DFT results

At the r2SCAN+rVV10 level, wurtzite AlN alloyed with Mg and Ge at 4.17% and 4.17% of the cation sites, respectively (cell relaxed to zero stress, single Al44Mg2Ge2N48 SQS, all units switched together via the layered hexagonal phase) (remark: this method missed its lab check; real films switch at far lower fields) shows an E_c (intrinsic, max. path slope, forward) of 32.1 MV/cm and an intrinsic coercive field from the maximum slope of the switching path, backward of 32.2 MV/cm.
According to r2SCAN+rVV10, Ce-alloyed polar Pca2₁ ZrO2 with Ce on 12.5% of cation sites ((111) film with ε_xx = ε_yy = -2% in the film plane, one Zr28Ce4O64 SQS supercell, homogeneous reversal via space group Pbcm, O atoms traversing the cation planes) (remark: this method missed its lab check; real films switch at far lower fields) has an E_c (intrinsic, max. path slope, forward) of 12.0 MV/cm and an intrinsic coercive field from the maximum slope of the switching path, backward of 11.5 MV/cm.
At the LDA level, ZrO2:(Y,Nb) in the polar Pca2₁ phase, on 6.25% and 6.25% of cation sites respectively ((001) film with ε_xx = ε_yy = +2% in the film plane, one Zr28Y2Nb2O64 SQS supercell, homogeneous reversal via space group Pbcm, O atoms traversing the cation planes) (remark: the same calculation in r2SCAN+rVV10 missed its lab check; real films switch at far lower fields) shows an E_c (intrinsic, max. path slope, forward) of 13.4 MV/cm and an intrinsic coercive field from the maximum slope of the switching path, backward of 13.4 MV/cm.
At the r²SCAN level, Sn-alloyed polar Pca2₁ HfO2 with Sn on 6.25% of cation sites ((001) film with ε_xx = ε_yy = 0% in the film plane, one Hf30Sn2O64 SQS supercell, homogeneous reversal via space group Pbcm, O atoms traversing the cation planes) (remark: the same calculation in r2SCAN+rVV10 missed its lab check; real films switch at far lower fields) shows an E_c (intrinsic, max. path slope, forward) of 18.0 MV/cm and an intrinsic coercive field from the maximum slope of the switching path, backward of 18.0 MV/cm.
At the r²SCAN level, Be-substituted polar orthorhombic ZrO2 with Be on 3.12% of cation sites and 1.56% of the O sites vacant to compensate it ((001) film with ε_xx = ε_yy = -2% in the film plane, one Zr31BeO63 SQS supercell, homogeneous reversal via space group Pbcm, O atoms traversing the cation planes) (remark: the same calculation in r2SCAN+rVV10 missed its lab check; real films switch at far lower fields) shows an E_c (intrinsic, max. path slope, forward) of 20.2 MV/cm and an intrinsic coercive field from the maximum slope of the switching path, backward of 15.6 MV/cm.
According to PBEsol, polar orthorhombic (Pca21) ZrO2 with Ca on 6.25% of the cation sites and W on 6.25% of the cation sites (stress-free, one quasi-random Zr28Ca2W2O64 cell, uniform polarization reversal with the polar and spacer layers swapping roles) (remark: the same calculation in r2SCAN+rVV10 missed its lab check; real films switch at far lower fields) has an E_c (intrinsic, max. path slope, forward) of 6.6 MV/cm and an intrinsic coercive field from the maximum slope of the switching path, backward of 9.1 MV/cm.
At the LDA level, polar orthorhombic (Pca21) Hf0.5Zr0.5O2 ((101) thin film, in-plane biaxial strain +1%, one Hf16Zr16O64 quasirandom supercell, homogeneous ferroelectric switching along the polar/spacer layer-exchange path) (remark: the same calculation in r2SCAN+rVV10 missed its lab check; another path to the same state is lower; real films switch at far lower fields) shows an E_c (intrinsic, max. path slope, forward) of 20.1 MV/cm and an intrinsic coercive field from the maximum slope of the switching path, backward of 19.7 MV/cm.
At the PBEsol level, wurtzite AlN alloyed with Ga and Gd at 8.33% and 8.33% of the cation sites, respectively (cell relaxed to zero stress, single Al40Ga4Gd4N48 SQS, all units switched together via the layered hexagonal phase) (remark: the same calculation in r2SCAN+rVV10 missed its lab check; real films switch at far lower fields) shows an E_c (intrinsic, max. path slope, forward) of 27.7 MV/cm and an intrinsic coercive field from the maximum slope of the switching path, backward of 27.5 MV/cm.